Computed values

amorphous In-Ga-Zn oxide (In:Ga:Zn = 1:3:6), Zn atom (neighbours O at 1.95, 1.96, 2.14 and 2.18 Å; nearest metal Zn at 2.91 Å; 1.96 Å from the defect) at an O vacancy (charge +1; the missing O was bonded to 4 Zn; nearest metals Zn at 1.9 Å, Zn at 2.0 Å, Zn at 2.3 Å, Zn at 2.5 Å and Zn at 2.6 Å) / HSE06 on r2SCAN geometries (remark: a learned potential made the glass; it may ionize in a larger cell; this form is never the stable one in HSE06) / spin-up minus spin-down s-electron count in the atomic PAW sphere 0.030 electrons / spin-up minus spin-down p occupancy of the atom's PAW sphere 0.026 electrons / net spin of d character in the atom's projector augmented-wave sphere 0.006 electrons
gas-phase reaction Ga(CH3)3 + HCl → Ga(CH3)2Cl + CH4 / r2SCAN-D4//ωB97X-D3(BJ) / ΔHr(T = 298 K) -157.2 kJ mol⁻¹
regular O atom near the a-HfO2/a-InGaZn4O7 interface, 0.9 Å into the amorphous InGaZn4O7 from interface 2, total charge +1, reaction: O-H → H on another O, sought towards the channel's middle / DFT-HSE06 (remark: one path at one site in one model; not checked against measurements) / forward barrier height 0.15 eV / activation energy for the reverse reaction, Ea,r 0.37 eV / reaction energy (negative = exothermic) -0.23 eV
OH-terminated amorphous Al2O3 (7.2 OH nm⁻²), C atom (bonded to 2 H, C and Al; C-C 1.54 Å, C-Al 1.99 Å; one of 2 alike) of intact adsorbed AlEt3, 0.90 nm⁻² coverage / r2SCAN ΔSCF on r2SCAN+rVV10 geometries (remark: its lab check passed, but had no case like this; one small patch, and a learned potential made the glass; the surface is metastable, as it has a lower form) / C 1s core-electron binding energy (CEBE) from the adsorbate-free substrate's vacuum level on a scale anchored to one measured line 287.84 eV
columnar-ordered Sc-substituted wurtzite AlN (Sc on 33.3% of cation sites, filled columns parallel to the c axis), Al32Sc16N48 periodic cell, no epitaxial constraint, relaxed lattice / DFT (LDA) (remark: the same calculation in r2SCAN+rVV10 missed its lab check) / electromechanical coupling coefficient k_t² 22.8 %
single gas-phase pair of neutral Cu and I atoms, lowest potential curve found, separated-atom asymptote set to zero / scalar-relativistic Hartree-Fock (remark: not checked against measurements) / interaction energy at a separation of 0.7 Å 723.4 eV / interaction energy at a separation of 0.8 Å 442.1 eV / interaction energy at a separation of 0.9 Å 267.9 eV / interaction energy at a separation of 1 Å 162.9 eV / interaction energy at a separation of 1.1 Å 100.6 eV / interaction energy at a separation of 1.2 Å 63.24 eV
bare Co(0001) surface, bis(ethylcyclopentadienyl)ruthenium adsorbed on a full inhibitor layer of (dimethylamino)trimethylsilane (bound by SiMe3(NMe2) → SiC5H14N* + ½ H2; 2.0 per nm²), A = 1.47 nm² per cell / transition-state theory on r2SCAN+rVV10 (remark: not checked against measurements; with estimated vibrations) / molecular desorption activation energy from the local Arrhenius slope at 250 °C 0.78 eV / log10(ν_des / s⁻¹) for desorption of the intact molecule at 250 °C 18.2 / base-10 logarithm of the rate constant for desorption of the intact molecule in s⁻¹ at 150 °C 9.0 / base-10 logarithm of the rate constant for desorption of the intact molecule in s⁻¹ at 250 °C 10.8 / base-10 logarithm of the rate constant for desorption of the intact molecule in s⁻¹ at 350 °C 11.9
Ga2V3N [#213], DFT-r2SCAN optimised crystal structure / r2SCAN+SOC + Boltzmann transport with a constant mean free path (remark: the same calculation in r2SCAN missed its lab check; a lower, magnetic state may exist; the mean Hall coefficient's sign depends on the scattering that is assumed) / 295 K ordinary Hall coeff. (low field, − for electrons, + for holes) 1.76 ×10⁻¹⁰ m³/C
reaction Mo((CH3)3CN)2(N(CH3)2)* → Mo((CH3)3CN)(N(CH3)2)* + (CH3)3CN* on Si-terminated hexagonal MoSi2(10-11) / RPBE//rev-vdW-DF2 / ETS − EIS, with the adsorbed reactant as initial state 1.00 eV
the reaction SiClCH2CHCH2* → SiCH2CHCH2* + Cl* on Co/Si-terminated CoSi(100) / harmonic transition-state theory on r2SCAN+rVV10//rev-vdW-DF2 (remark: the same calculation in rev-vdW-DF2 missed its lab check on barriers; close to its periodic image, so may depend on the cell's size; the slab's lower magnetic state isn't used) / base-10 logarithm of the forward reaction rate constant in s⁻¹ at 200 °C 8.5 / base-10 logarithm of the forward reaction rate constant in s⁻¹ at 300 °C 9.3 / base-10 logarithm of the forward reaction rate constant in s⁻¹ at 400 °C 9.9 / 300 °C reverse rate constant per site at unit coverages, log10(k/s⁻¹) 11.9
ZrAl3 [#139], Zr_Al–Al_i defect pair, lowest-energy structure identified, Al3Zr-type (D0_23) host / RPBE + dilute-defect thermodynamics (remark: not checked against measurements) / Arrhenius formation energy at 300 °C at exact stoichiometry 3.45 eV / apparent defect formation energy at 300 °C, 0.2 at.% excess Al 4.84 eV / apparent defect formation energy at 300 °C, 0.2 at.% excess Zr 2.38 eV
amorphous In-Ga-Zn oxide (In:Ga:Zn = 2:1:2), O atom (neighbours Ga at 1.87 Å (which has 4 O), Ga at 1.88 Å (4 O), Zn at 2.16 Å (5 O); 1.51 Å from the defect) at an O vacancy (charge +2; the missing O was bonded to 2 In, 1 Ga and 1 Zn; nearest metals Zn at 1.9 Å, Ga at 2.0 Å, In at 2.4 Å, In at 2.6 Å and Ga at 3.3 Å) / DFT-r2SCAN (remark: not checked against measurements; a learned potential made the glass; without the cell's charged background, about 0.2 eV higher per unit of positive charge; with the core hole its sign may differ) / initial-state O 1s core-level binding energy shift relative to the O average in the defect-free film 0.56 eV / initial-state O 1s core-level binding energy shift relative to the same atom in the defect-free structure 1.05 eV